Simulation summary

Bi5SbSe4Te5 (P3m1, #156) by PBE+D3(BJ) -> computed direct gap Eg,dir 0.298 eV